{"formula": "Al4AgPdSr2", "sg": "Amm2", "xc": "r2SCAN", "average Bader charge of Sr [e]": 1.34, "average Bader charge of Pd [e]": -3.02, "average Bader charge of Ag [e]": -2.32, "average Bader charge of Al [e]": 0.66}
{"formula": "ScZr2Ni2", "sg": "C2/m", "xc": "r2SCAN", "average Bader charge of Sc [e]": 1.29, "average Bader charge of Zr [e]": 1.03, "average Bader charge of Ni [e]": -1.63}
{"formula": "GaVO4 (gallium vanadate)", "sg": "Pnc2", "xc": "r2SCAN", "average Bader charge of Ga [e]": 2.05, "average Bader charge of V [e]": 2.36, "average Bader charge of O [e]": -1.10}
{"formula": "Pb2AgTeO6", "sg": "R3", "xc": "r2SCAN", "average Bader charge of Ag [e]": 0.78, "average Bader charge of Pb [e]": 1.53, "average Bader charge of Te [e]": 3.30, "average Bader charge of O [e]": -1.19}
{"formula": "ZnAu2(CN)8·8H2O", "sg": "P-1", "xc": "r2SCAN+rVV10", "average Bader charge of Zn [e]": 1.45, "average Bader charge of Au [e]": 0.87, "average Bader charge of C [e]": 0.93, "average Bader charge of O [e]": -1.26, "average Bader charge of N [e]": -1.35, "average Bader charge of H [e]": 0.64}
{"formula": "VTlO2F2", "sg": "P21/m", "xc": "r2SCAN", "average Bader charge of Tl [e]": 0.91, "average Bader charge of V [e]": 2.38, "average Bader charge of O [e]": -0.93, "average Bader charge of F [e]": -0.71}
{"formula": "SrRhPdGa2", "sg": "P4/nmm", "xc": "r2SCAN", "average Bader charge of Sr [e]": 1.41, "average Bader charge of Rh [e]": -1.11, "average Bader charge of Pd [e]": -0.74, "average Bader charge of Ga [e]": 0.22}
{"formula": "V2F7", "sg": "C2/c", "xc": "r2SCAN+U", "average Bader charge of V [e]": 2.31, "average Bader charge of F [e]": -0.66}
{"formula": "InZnNiZr", "sg": "F-43m", "xc": "r2SCAN", "average Bader charge of Zr [e]": 1.36, "average Bader charge of Ni [e]": -0.88, "average Bader charge of Zn [e]": -0.42, "average Bader charge of In [e]": -0.06}
{"formula": "Cu3SbF12", "sg": "Im-3m", "xc": "r2SCAN", "average Bader charge of Cu [e]": 1.62, "average Bader charge of Sb [e]": 3.43, "average Bader charge of F [e]": -0.69}
{"formula": "RuRhSi2", "sg": "Cm", "xc": "r2SCAN", "average Bader charge of Ru [e]": -0.73, "average Bader charge of Rh [e]": -0.82, "average Bader charge of Si [e]": 0.77}
{"formula": "Zn8Rh4Y", "sg": "I4/mmm", "xc": "r2SCAN", "average Bader charge of Y [e]": 1.76, "average Bader charge of Rh [e]": -0.80, "average Bader charge of Zn [e]": 0.18}
{"formula": "Tl2UBr6", "sg": "P-1", "xc": "r2SCAN+rVV10", "average Bader charge of Tl [e]": 0.73, "average Bader charge of U [e]": 2.20, "average Bader charge of Br [e]": -0.61}
{"formula": "Mn2TiHf", "sg": "P4/mmm", "xc": "r2SCAN", "average Bader charge of Hf [e]": 0.91, "average Bader charge of Ti [e]": 1.02, "average Bader charge of Mn [e]": -0.96}
{"formula": "ZrZnBi2O6", "sg": "R3", "xc": "r2SCAN", "average Bader charge of Bi [e]": 1.92, "average Bader charge of Zn [e]": 1.37, "average Bader charge of Zr [e]": 2.60, "average Bader charge of O [e]": -1.30}
{"formula": "Am3AlS6", "sg": "Cmc21", "xc": "r2SCAN", "average Bader charge of Al [e]": 2.35, "average Bader charge of Am [e]": 1.80, "average Bader charge of S [e]": -1.29}